DFT results

Q: What does r²SCAN+rVV10 give for ordered Ge13Te1.5Se0.5 (space group Pm)?
A: The net magnetization is 0.00 μB/atom.